Computed values

Y2ScAg3 in P4/mmm was studied in r²SCAN, where its density of states within about 0.2 eV of the Fermi energy equals 0.621 states/eV per atom, its directionally averaged bare plasma frequency equals 4.846 eV, its ω_p (basal plane) equals 5.002 eV, its c-axis Drude plasma frequency equals 4.517 eV, its mean ρ_0 × λ over crystal directions equals 12.36 10⁻¹⁶ Ω m² and its resistivity–mean free path product in the basal plane equals 11.65 10⁻¹⁶ Ω m².
TiTa4Mo in C2/m (+1.5% uniaxial strain parallel to [100]) was studied in GGA-PBEsol, where its density of states within about 0.2 eV of the Fermi energy equals 1.320 states/eV per atom, its strain energy per atom equals 2.093 meV/atom and its uniaxial stress (+ tensile, − compressive) equals 2.536 GPa.
PbNb2GaSb2 in P-4m2 was studied in r²SCAN, where its density of states within about 0.2 eV of the Fermi energy equals 0.374 states/eV per atom.
Within mBEEF, Ca2AgY in P4mm (keeping the Ca2MgY lattice) is found to have a density of states within about 0.2 eV of the Fermi energy of 1.046 states/eV per atom and a mean carrier speed at the Fermi energy of 2.892 10⁵ m/s.
Within LDA, YPt2Au3 in Imm2 is found to have a density of states within about 0.2 eV of the Fermi energy of 0.281 states/eV per atom.
Sb2AlP2As in P-3m1 was studied in GGA-PBEsol, where its density of states within about 0.2 eV of the Fermi energy equals 0.380 states/eV per atom, its shear modulus (VRH average) equals 40.86 GPa, its E_VRH equals 106.0 GPa, its c11 equals 135.2 GPa, its c12 equals 54.40 GPa and its c13 equals 68.82 GPa.
Within BEEF-vdW, Pb4C3Ge in I-42m is found to have a density of states within about 0.2 eV of the Fermi energy of 0.138 states/eV per atom.
TiAl6 in C2/m was studied in GGA-PBEsol, where its density of states within about 0.2 eV of the Fermi energy equals 0.681 states/eV per atom.